{"formula": "amorphous InGaZnO_x (In/Ga/Zn molar ratio 2/3/1)", "case": "O atom (bonded to 2 Ga and 1 Zn; 2.38 Å from the defect) at an O vacancy (charge 0; the missing O was bonded to 2 In and 1 Ga; nearest metals Ga at 1.5 Å, In at 2.4 Å, In at 2.5 Å, Zn at 2.9 Å and Ga at 2.9 Å)", "xc": "r²SCAN", "remark": "such values missed their lab check; a learned potential made the glass", "oxygen-17 quadrupolar coupling C_Q [MHz]": 5.29, "quadrupolar asymmetry parameter ηQ": 0.74}
{"formula": "amorphous indium gallium oxide with an atomic In:Ga ratio of 1:2", "case": "O atom (bonded to 1 In and 2 Ga; 2.93 Å from the defect) at an O vacancy (charge 0; the missing O was bonded to 1 In and 2 Ga; nearest metals Ga at 1.2 Å, In at 2.2 Å, Ga at 2.6 Å, Ga at 2.8 Å and Ga at 3.5 Å)", "xc": "HSE06 on r²SCAN geometries", "remark": "such values missed their lab check; a learned potential made the glass", "oxygen-17 quadrupolar coupling C_Q [MHz]": 5.25}
{"formula": "amorphous indium zinc oxide with an atomic In:Zn ratio of 5:1", "case": "O atom (bonded to 3 In and 1 Zn at 2.01 to 2.36 Å), quenched structure 5, no defects", "xc": "r²SCAN", "remark": "such values missed their lab check; a learned potential made the glass", "oxygen-17 quadrupolar coupling C_Q [MHz]": 1.66, "quadrupolar asymmetry parameter ηQ": 0.87}
{"formula": "amorphous gallium zinc oxide with an atomic Ga:Zn ratio of 1:1", "case": "O atom (bonded to 2 Ga and 1 Zn; 2.10 Å from the defect) at interstitial H (charge +1; as a hydroxyl; nearest metals Zn at 2.4 Å, Ga at 2.4 Å, Zn at 2.4 Å, Ga at 2.6 Å and Zn at 3.0 Å)", "xc": "HSE06 on r²SCAN geometries", "remark": "such values missed their lab check; a learned potential made the glass", "oxygen-17 quadrupolar coupling C_Q [MHz]": 4.46}
{"formula": "amorphous gallium zinc oxide with an atomic Ga:Zn ratio of 1:2", "case": "O atom (bonded to 1 Ga and 3 Zn; 3.11 Å from the defect) at interstitial H (charge +1; as a hydroxyl; nearest metals Ga at 2.4 Å, Zn at 2.5 Å, Zn at 2.5 Å, Zn at 2.7 Å and Zn at 2.7 Å)", "xc": "r²SCAN", "remark": "such values missed their lab check; a learned potential made the glass; includes a lasting rearrangement of the glass", "oxygen-17 quadrupolar coupling C_Q [MHz]": -3.00, "quadrupolar asymmetry parameter ηQ": 0.14}
{"formula": "amorphous gallium zinc oxide with an atomic Ga:Zn ratio of 2:1", "case": "O atom (bonded to 3 Ga; 2.82 Å from the defect) at an O vacancy with one H 3.6 Å away (charge -1; as H on metal; the missing O was bonded to 2 Ga and 1 Zn; the metals nearest to the vacant site are Ga at 1.5 Å, Ga at 1.6 Å, Zn at 2.1 Å, Ga at 3.2 Å and Ga at 3.2 Å)", "xc": "r²SCAN", "remark": "such values missed their lab check; a learned potential made the glass; metals trap two of the electrons; includes a lasting rearrangement of the glass", "oxygen-17 quadrupolar coupling C_Q [MHz]": 6.26, "quadrupolar asymmetry parameter ηQ": 0.10}
{"formula": "amorphous indium gallium oxide with an atomic In:Ga ratio of 1:5", "case": "O atom (bonded to 2 In and 1 Ga at 1.81 to 2.15 Å), quenched structure 5, no defects", "xc": "r²SCAN", "remark": "such values missed their lab check; a learned potential made the glass; the sign means little, as η is near 1", "oxygen-17 quadrupolar coupling C_Q [MHz]": 3.85, "quadrupolar asymmetry parameter ηQ": 0.97}
{"formula": "amorphous In-Zn oxide (In:Zn = 1:2)", "case": "O atom (bonded to 4 Zn at 1.97 to 2.03 Å), defect-free, quenched sample 4", "xc": "HSE06 on r²SCAN geometries", "remark": "such values missed their lab check; a learned potential made the glass", "oxygen-17 quadrupolar coupling C_Q [MHz]": -2.34}